AgCu2InS4 (space group I-42m), on the lattice of AgCu2GaS4 by PBEsol+DMFT → largest lasting moment of a d shell in the paramagnet 0.029 μB, largest instantaneous moment of a d shell 0.462 μB, mass enhancement of the quasiparticles 1.013
NbRe4 (space group No. 139) by PBEsol+DMFT → largest lasting moment of a d shell in the paramagnet 0.047 μB, largest instantaneous moment of a d shell 1.684 μB, mass enhancement of the quasiparticles 1.010
Co2B (space group No. 140), (001) plane strained biaxially by +1.6%, remaining dimensions unchanged by PBEsol+DMFT → largest lasting moment of a d shell in the paramagnet 0.491 μB, largest instantaneous moment of a d shell 1.510 μB, mass enhancement of the quasiparticles 1.841
Ba2CuO3 (space group No. 71) by PBEsol+DMFT → largest lasting moment of a d shell in the paramagnet 0.051 μB, largest instantaneous moment of a d shell 0.682 μB, mass enhancement of the quasiparticles 1.185
Sc2HfNbO (space group No. 123) by PBEsol+DMFT → largest lasting moment of a d shell in the paramagnet 0.211 μB, largest instantaneous moment of a d shell 1.805 μB, mass enhancement of the quasiparticles 1.084
cubic BaFeO3 (space group Pm-3m) by PBEsol+DMFT → largest lasting moment of a d shell in the paramagnet 3.808 μB, largest instantaneous moment of a d shell 3.965 μB
rutile NbO2 (space group No. 136), same cell size and shape as MoO2 by PBEsol+DMFT → largest lasting moment of a d shell in the paramagnet 0.407 μB, largest instantaneous moment of a d shell 1.486 μB, mass enhancement of the quasiparticles 1.517
LiRuF6 (space group No. 149), (0001)-plane biaxial strain: -1.2% by PBEsol+DMFT → largest lasting moment of a d shell in the paramagnet 2.604 μB, largest instantaneous moment of a d shell 2.833 μB
Nb6CN2 (space group No. 149) by PBEsol+DMFT → largest lasting moment of a d shell in the paramagnet 0.070 μB, largest instantaneous moment of a d shell 1.682 μB, mass enhancement of the quasiparticles 1.093
PtRuCuAl (space group No. 131), same cell size and shape as PtAgCuAl by PBEsol+DMFT → largest lasting moment of a d shell in the paramagnet 0.534 μB, largest instantaneous moment of a d shell 1.556 μB, mass enhancement of the quasiparticles 1.415
VCr2 (space group I4/mmm) by PBEsol+DMFT → largest lasting moment of a d shell in the paramagnet 0.091 μB, largest instantaneous moment of a d shell 1.931 μB, mass enhancement of the quasiparticles 1.204
TiV2CN2 (space group No. 156) by PBEsol+DMFT → largest lasting moment of a d shell in the paramagnet 0.230 μB, largest instantaneous moment of a d shell 1.734 μB, mass enhancement of the quasiparticles 1.264
Hf3V3C5N (space group No. 123) by PBEsol+DMFT → largest lasting moment of a d shell in the paramagnet 1.191 μB, largest instantaneous moment of a d shell 2.008 μB, mass enhancement of the quasiparticles 1.928
Ca2Co3Au (space group No. 166), (10-10)-plane biaxial strain: +1% by PBEsol+DMFT → largest lasting moment of a d shell in the paramagnet 0.996 μB, largest instantaneous moment of a d shell 1.608 μB, mass enhancement of the quasiparticles 3.554
MgTiAu2 (space group No. 194) by PBEsol+DMFT → largest lasting moment of a d shell in the paramagnet 0.403 μB, largest instantaneous moment of a d shell 1.768 μB, mass enhancement of the quasiparticles 1.368
Mg2Sc2Ni (space group No. 139) by PBEsol+DMFT → largest lasting moment of a d shell in the paramagnet 0.055 μB, largest instantaneous moment of a d shell 1.015 μB, mass enhancement of the quasiparticles 1.079